At the r2SCAN+rVV10 level, a gain peak (mostly the symmetric N-H stretch of NH2 bonded to Si) in the infrared difference spectrum (after less before, reacting groups only, field normal to the surface, 20 cm-1 line width) of the step NH3(g) → NH2* + H* (at two bonded surface atoms (bare Si and bare Si)) on Si(110) covered with hydrogen except at the reacting site (1.3 nm² cell) (remark: the product may have lower forms) shows a harmonic vibrational frequency of 3501 1/cm.

At the PBEsol at r2SCAN's lattice level, the complex formed by boron substituting for silicon and sodium in an interstitial position in α-quartz SiO2 (P3221, no. 154) (charge 0, C1 symmetry, local vibrational mode: the 3rd highest of 3, in a phonon gap) (remark: its lab check passed, but had no case like this; may lie within the host's longitudinal optical band) shows a harmonic frequency of 886 1/cm.